Computed values

ferroelectric LiNbO3 (space group R3c), Zn on Nb's site; DD-RSH-CAM; shortest Zn–O separation, defect charge 0: 1.92 Å; displacement of Zn from the lattice site in charge state 0: 0.58 Å; shortest Zn–O separation, defect charge -3: 2.01 Å; displacement of Zn from the lattice site in charge state -3: 0.01 Å
B-Ta2O5, Zn_Ta; DD-RSH-CAM; shortest Zn–O separation, defect charge +3: 1.81 Å; displacement of Zn from the lattice site in charge state +3: 1.60 Å; shortest Zn–O separation, defect charge +2: 1.83 Å; displacement of Zn from the lattice site in charge state +2: 1.46 Å; shortest Zn–O separation, defect charge +1: 1.84 Å; displacement of Zn from the lattice site in charge state +1: 1.21 Å